HSE06 gives InCu2LuO4 (#164) a calculated E_gap of 1.84 eV.